DFT results

Task: estimate the r2SCAN result for Si replacing Al at the coincidence heterointerface of Al3Sc(111) and the N-terminated (111) face of TiN (most stable site, solute coverage 1 atom per 0.87 nm², 1:4 coincidence cell, 0° rotation, TiN strained -3.4% and -3.4%) (remark: an idealized interface, with no sites tried inside the TiN).
Answer: nearest Sc neighbour distance from the Si solute 2.75 Å, nearest Al neighbour distance from the Si solute 2.91 Å and V_Voronoi of the Si solute 17.0 Å3